[r2SCAN+rVV10] orthorhombic Ac3InSe6 (actinium indium selenide) (Cmc2_1), (110) surface plane: VBM depth below vacuum = 4.94 eV
[r2SCAN+rVV10] (NH4)2PtCl6 (Fm-3m), (111) surface: VBM depth below vacuum = 7.03 eV
[DFT-r2SCAN] tetragonal TmAgMo2O8 (thulium silver molybdenum oxide) (P4/nnc), (100) surface plane (remark: 4f levels left out): VBM depth below vacuum = 7.68 eV
[DFT-r2SCAN] monoclinic Ba16HfSn7O32 (barium hafnium tin oxide) (C2/m), (20-1) surface plane: VBM depth below vacuum = 3.80 eV
[DFT-r2SCAN] (100) monoclinic RbZnPO4 surface (P2_1): VBM depth below vacuum = 5.48 eV
[DFT-r2SCAN] (001) tetragonal Ba3In2O5F2 surface (I4/mmm): VBM depth below vacuum = 3.46 eV
[r2SCAN+rVV10] (110) chalcopyrite BeGeP2 surface: VBM depth below vacuum = 5.64 eV
[r2SCAN+rVV10] (001) Ruddlesden–Popper Ba3Sn2O7 surface: VBM depth below vacuum = 3.95 eV
[DFT-r2SCAN] cubic Mg3N2 (magnesium nitride) (Ia-3), (111) surface plane: VBM depth below vacuum = 3.51 eV
[r2SCAN+rVV10] orthorhombic Ba4Ti3O10 (barium titanium oxide) (Cmce), (010) surface plane: VBM depth below vacuum = 3.81 eV
[r2SCAN+rVV10] Ge3Te4 (P212121), (100) surface: VBM depth below vacuum = 4.76 eV
[DFT-r2SCAN] rhombohedral HgCd2O3 (mercury cadmium oxide) (R-3m), (10-14) surface plane: VBM depth below vacuum = 5.17 eV
[r2SCAN+rVV10] orthorhombic CuHg2AlTe4 (copper mercury aluminum telluride) (Pmn2_1), (110) surface plane: VBM depth below vacuum = 5.09 eV
[r2SCAN+rVV10] KNa3Al4Se6 (C2/m), (131) surface: VBM depth below vacuum = 4.53 eV
[DFT-r2SCAN] (100) tetragonal Ba4In2Te2S5 surface (P4/mbm): VBM depth below vacuum = 5.10 eV
[DFT-r2SCAN] hexagonal PrInO3 (praseodymium indium oxide) (P6_3cm), (11-20) surface plane (remark: 4f levels left out): VBM depth below vacuum = 5.70 eV
[r2SCAN+rVV10] trigonal LiTmTe2 (lithium thulium telluride) (P-3m1), (0001) surface plane (remark: 4f levels left out): VBM depth below vacuum = 3.63 eV
[DFT-r2SCAN] (111) cubic SrF2 surface: VBM depth below vacuum = 8.10 eV [experiment: SrF2 (Fm-3m): ionisation energy = 10.96 eV (printed as work function, counted from valence band top)]
[DFT-r2SCAN] Zn2SiO4-III (Pnma), (210) surface: VBM depth below vacuum = 7.31 eV
[DFT-r2SCAN] (01-11) trigonal Ce2O2Se surface (P-3m1): VBM depth below vacuum = 2.95 eV
[DFT-r2SCAN] (11-20) LiNbO3-type ZnSnO3 surface: VBM depth below vacuum = 7.21 eV
[DFT-r2SCAN] Ca2Hf7O16 (R-3), (11-23) surface: VBM depth below vacuum = 6.71 eV
[r2SCAN+D4] TiGeTe4 (Cmc21), (010) surface: VBM depth below vacuum = 4.74 eV
[DFT-r2SCAN] monoclinic Sr3Ga2As4 (strontium gallium arsenide) (C2/c), (10-1) surface plane: VBM depth below vacuum = 3.85 eV
[DFT-r2SCAN] (010) orthorhombic KNaGeO3 surface (Pna2_1): VBM depth below vacuum = 4.03 eV
[r2SCAN+rVV10] (112) tetragonal ordered ZnSe0.5S0.5 surface (P-4m2): VBM depth below vacuum = 6.10 eV
[r2SCAN+rVV10] trigonal SrMg2N2 (strontium magnesium nitride) (P-3m1), (10-11) surface plane: VBM depth below vacuum = 3.07 eV
[DFT-r2SCAN] tetragonal MnV2O4 (manganese vanadium oxide) (I4_1/amd), (110) surface plane: VBM depth below vacuum = 3.56 eV
[DFT-r2SCAN] YGG (Y3Ga5O12), (110) surface plane: VBM depth below vacuum = 5.97 eV
[DFT-r2SCAN] (001) orthorhombic CuSiO3 surface (Pmma): VBM depth below vacuum = 6.87 eV
[r2SCAN+rVV10] (110) chalcopyrite-type ZnSiP2 surface: VBM depth below vacuum = 5.80 eV
[r2SCAN+rVV10] rhombohedral ZnBeS2 (zinc beryllium sulfide) (R3m), (11-20) surface plane: VBM depth below vacuum = 6.35 eV